Computed values

crystal	case	functional	remark	ΔE_sub of Ta relative to the most stable Ta state there [eV]	energy difference between the substitutional Ta–vacancy pair on Mo sites and the most stable state of Ta there [eV]	Ta interstitial(cy) energy relative to the Ta ground-state configuration there [eV]
Ta diffusion along the Mo(110)/β-Si3N4(0001) coincidence interface	matched at 15:2 surface cells, rotated by 19.5°, Si3N4 strained by 3.6% and 1.5%	RPBE	the same calculation in r2SCAN missed its lab check; an idealized interface	0.00	0.70	1.00